Within r2SCANh, a beryllium substitutional on tin in stannite SnHgCu2Se4 (1 in 4) (remark: doubtful) is found to have a total magnetic moment per cell of 0.243 Bohr magnetons and a largest local spin magnetic moment μ_spin of 0.015 Bohr magnetons.

Within r2SCAN+D4, As substituting for Se in Mg6S5Se (C2/m) (1 in 6) is found to have a total magnetic moment per cell of 1 Bohr magnetons and a largest local spin magnetic moment μ_spin of 0.428 Bohr magnetons.

Re substituting for Sn in 2H-SnS2 (P-3m1) (1 in 9) was studied in r2SCAN+rVV10, where its total magnetic moment per cell equals 3 Bohr magnetons.

Within PBEsol+SOC, a copper substitutional on magnesium in Al2Mg3Se6 (R3) (1 in 9) is found to have a total magnetic moment per cell of 0.995 Bohr magnetons, a largest local spin magnetic moment μ_spin of 0.241 Bohr magnetons and a max. abs. orbital moment on a single atom of 0.008 Bohr magnetons.

Within rVV10, a neutral native bromine interstitial in NbCl3Br (C2/m) (30-atom cell) is found to have a total magnetic moment per cell of 1 Bohr magnetons and a largest local spin magnetic moment μ_spin of 0.335 Bohr magnetons.

Within PBEsol, a neutral Au vacancy (site 2 of 2) in ScAuO3 (Cmmm) (30-atom cell) is found to have a total magnetic moment per cell of 1 Bohr magnetons and a largest local spin magnetic moment μ_spin of 0.464 Bohr magnetons.

A neutral Se vacancy (next to 3 Cu and 1 Mn) in Cu6MnWSe8 (P-4m2) (32-atom cell) was studied in vdW-DF2, where its total magnetic moment per cell equals 7.997 Bohr magnetons and its largest local spin magnetic moment μ_spin equals 3.831 Bohr magnetons.

A neutral neptunium vacancy in NpOSe (P4/nmm) (24-atom cell) was studied in PBEsol, where its total magnetic moment per cell equals 17.25 Bohr magnetons and its largest local spin magnetic moment μ_spin equals 2.352 Bohr magnetons.

Within r2SCAN+rVV10, an arsenic substitutional on zinc in Al2ZnO4 spinel (1 in 4) is found to have a total magnetic moment per cell of 1 Bohr magnetons and a largest local spin magnetic moment μ_spin of 0.279 Bohr magnetons.

A neutral Br vacancy (2-fold site) in K2RuBr6 (C2/m) (36-atom cell) was studied in LC-ωPBE, where its total magnetic moment per cell equals 7 Bohr magnetons and its largest local spin magnetic moment μ_spin equals 1.807 Bohr magnetons.

Within PBEsol, a copper substitutional on cadmium (site 2 of 2) in ordered Cd0.5Zn0.5O (Cm) (25% Cu) is found to have a total magnetic moment per cell of 1.031 Bohr magnetons and a largest local spin magnetic moment μ_spin of 0.552 Bohr magnetons.

A bismuth substitutional on lead in PbSrSe2 (P4/mmm) (1 in 8) was studied in LDA (remark: doubtful), where its total magnetic moment per cell equals 0.249 Bohr magnetons and its largest local spin magnetic moment μ_spin equals 0.063 Bohr magnetons.

A silver substitutional on tin in ilmenite SnCdO3 (R-3) (25% Ag) was studied in LDA, where its total magnetic moment per cell equals 1 Bohr magnetons and its largest local spin magnetic moment μ_spin equals 0.253 Bohr magnetons.

Within MS0, a copper substitutional on gallium in zincblende GaP (F-43m) (1 in 27) (remark: doubtful: the moment doesn't fit the electron count, so bands are partly filled on this k-mesh) is found to have a total magnetic moment per cell of 1.25 Bohr magnetons and a largest local spin magnetic moment μ_spin of 0.267 Bohr magnetons.

Within SOGGA, a neutral H interstitial in NaYO2 (C2/c) (32-atom cell) is found to have a total magnetic moment per cell of 0.999 Bohr magnetons and a largest local spin magnetic moment μ_spin of 0.110 Bohr magnetons.

Within r2SCAN+rVV10, a neutral lithium interstitial defect in CrZnPO5 (P-1) (32-atom cell) (remark: doubtful: the moment doesn't fit the electron count, so bands are partly filled on this k-mesh) is found to have a total magnetic moment per cell of 0.787 Bohr magnetons and a largest local spin magnetic moment μ_spin of 2.957 Bohr magnetons.

A tantalum substitutional on molybdenum in scheelite-type MoSrO4 (1 in 4) was studied in r2SCAN+D3(BJ)-ATM, where its total magnetic moment per cell equals 1 Bohr magnetons.

An antimony substitutional on sulfur (next to 3 Ba and 3 Ca) in CaBa2S3 (P-3m1) (1 in 12) was studied in HLE17, where its total magnetic moment per cell equals 1 Bohr magnetons and its largest local spin magnetic moment μ_spin equals 0.326 Bohr magnetons.

Within r2SCAN+D3(BJ)-ATM, a vanadium substitutional on sulfur in GaS (R-3m) (25% V) (remark: doubtful: the moment doesn't fit the electron count, so bands are partly filled on this k-mesh) is found to have a total magnetic moment per cell of 1.889 Bohr magnetons and a largest local spin magnetic moment μ_spin of 1.735 Bohr magnetons.

Within r2SCAN, a neutral O vacancy (site 2 of 3) in Co3Se4O10Cl2 (C2/m) (38-atom cell) is found to have a total magnetic moment per cell of 18 Bohr magnetons and a largest local spin magnetic moment μ_spin of 2.636 Bohr magnetons.

A gold substitutional on lead in Hf2PbSrO6 (Amm2) (1 in 4) was studied in PBEsol, where its total magnetic moment per cell equals 1 Bohr magnetons and its largest local spin magnetic moment μ_spin equals 0.473 Bohr magnetons.

Within GAM, a phosphorus substitutional on sulfur in ScKS2 (R-3m) (1 in 14) is found to have a total magnetic moment per cell of 0.999 Bohr magnetons and a largest local spin magnetic moment μ_spin of 0.305 Bohr magnetons.

Within PBEsol+SOC, a neutral Ge vacancy in SnGe4SiN8 (I-4) (28-atom cell) is found to have a total magnetic moment per cell of 4 Bohr magnetons, a largest local spin magnetic moment μ_spin of 0.520 Bohr magnetons and a max. abs. orbital moment on a single atom of 0.002 Bohr magnetons.

A molybdenum substitutional on phosphorus in low-temperature monoclinic BiPO4 (1 in 4) was studied in PBEsol+SOC, where its total magnetic moment per cell equals 0.974 Bohr magnetons, its largest local spin magnetic moment μ_spin equals 0.710 Bohr magnetons and its max. abs. orbital moment on a single atom equals 0.024 Bohr magnetons.

A molybdenum substitutional on germanium in LT-PtTiGe (25% Mo) was studied in r2SCAN+D3(BJ)-ATM (remark: doubtful: the moment doesn't fit the electron count, so bands are partly filled on this k-mesh), where its total magnetic moment per cell equals 1.75 Bohr magnetons and its largest local spin magnetic moment μ_spin equals 1.258 Bohr magnetons.

Within PBEsol, a neutral palladium vacancy (site 2 of 2) in SnPd2Ba5 (Fmmm) (32-atom cell) (remark: doubtful: the moment doesn't fit the electron count, so bands are partly filled on this k-mesh) is found to have a total magnetic moment per cell of 0.867 Bohr magnetons and a largest local spin magnetic moment μ_spin of 0.022 Bohr magnetons.

Within r2SCAN, a neutral rubidium vacancy (4-fold site) in NiRb3O2 (P4_12_12) (24-atom cell) is found to have a total magnetic moment per cell of 5 Bohr magnetons and a largest local spin magnetic moment μ_spin of 1.046 Bohr magnetons.

Within r2SCAN, a germanium substitutional on bismuth (site 3 of 3) in BiTeO4 (C2) (1 in 4) is found to have a total magnetic moment per cell of 0.999 Bohr magnetons and a largest local spin magnetic moment μ_spin of 0.205 Bohr magnetons.

Within r2SCAN+D4, a neutral bromine vacancy (2-fold site) in KBr3 (R-3m) (32-atom cell) is found to have a total magnetic moment per cell of 0.998 Bohr magnetons and a largest local spin magnetic moment μ_spin of 0.298 Bohr magnetons.

An indium substitutional on titanium in beta-TiBa2O4 (1 in 4) was studied in r2SCAN, where its total magnetic moment per cell equals 0.999 Bohr magnetons and its largest local spin magnetic moment μ_spin equals 0.512 Bohr magnetons.

An indium substitutional on magnesium in VMgO3 (Cmcm) (1 in 6) was studied in v2-sregTM, where its total magnetic moment per cell equals 7.076 Bohr magnetons and its largest local spin magnetic moment μ_spin equals 1.118 Bohr magnetons.

Within PBEsol+SOC, C substituting for P in KPbP (P63mc) (25% C) (remark: doubtful) is found to have a total magnetic moment per cell of 0.218 Bohr magnetons, a largest local spin magnetic moment μ_spin of 0.063 Bohr magnetons and a max. abs. orbital moment on a single atom of 0.001 Bohr magnetons.